When SnTi2O6 (C2, no. 5) (+1.5% biaxial strain in the (001) plane, other dimensions held) is calculated with rigid-ion Morse (force field) (remark: doubtful: this method may have relaxed the cell to another structure than the given one), the energy relative to the unstrained cell is 4.888 meV/atom and the mean in-plane stress, positive in tension is 2.465 GPa.
When GeSi2N4 (Cc) (-1.5% biaxial strain in the (001) plane) is calculated with GFN1-xTB (tight binding), the energy relative to the unstrained cell is 5.439 meV/atom and the mean in-plane stress, positive in tension is -5.436 GPa.
We ran GFN1-xTB (tight binding) on zinc blende SiGe (-1.5% biaxial strain in the (001) plane) and found that its energy relative to the unstrained cell is 3.911 meV/atom and its mean in-plane stress, positive in tension is -1.829 GPa.
When rutile TiO2 (P42/mnm) (-0.75% biaxial strain in the (100) plane) is calculated with PET-OMat-S (machine-learned potential), the energy relative to the unstrained cell is 1.207 meV/atom and the mean in-plane stress, positive in tension is -2.493 GPa.